At the DFT-r2SCAN level, the (10-10) surface of Sc3Pt4In (R-3m) (6.6 Å film) shows a surface energy per unit area of 1.43 J/m2.
According to DFT-HSE06, tetragonal ordered ZnSe₀.₅Te₀.₅ (I-42d, no. 122) has an E_form of -0.73 eV atom⁻¹.
At the DFT-HSE06 level, a Cu(Ga)× center (5-fold site) in tetragonal SnGa₃Cu₄La₂ (P-4m2, no. 115) (30-atom cell, from the pure elements) (remark: doubtful: it includes the strain energy of another functional's geometry) shows a formation energy E_f of 1.24 eV.
According to DFT-HSE06, the (110) surface plane of CsCl-type AuSc (19.0 Å film) has a work function φ of 3.72 eV.